Task: estimate the LAK on r2SCAN geometries result for an In atom (bonded to 6 O; 3.12 Å from the defect) at interstitial H (charge -1; as H on metal; nearest metals In at 1.8 Å, In at 1.9 Å, In at 3.0 Å, In at 3.1 Å and In at 3.1 Å) in amorphous oxide of In and Ga in the atomic ratio 3:1 (remark: such values missed their lab check, which had only other elements; a learned potential made the glass; usually not the lowest form at this charge).
Answer: ¹¹⁵In NQCC (C_Q) -165 MHz

Task: estimate the DFT-r2SCAN result for a Ga atom (bonded to 5 O; to 4 O without the defect; 3.81 Å from the defect) at an O vacancy with one H 2.9 Å away (charge -1; as H on metal; the missing O was bonded to 1 Ga and 3 Zn; the metals nearest to the vacant site are Zn at 1.7 Å, Ga at 1.7 Å, Zn at 1.7 Å, Zn at 2.6 Å and Zn at 2.9 Å) in non-crystalline In–Ga–Zn oxide with [In]:[Ga]:[Zn] = 1:3:6 (remark: such values missed their lab check; a learned potential made the glass; metals trap two of the electrons, and in HSE06 such forms are almost never as stable as charge +1).
Answer: C_Q(⁷¹Ga) 15.6 MHz and η_Q 0.41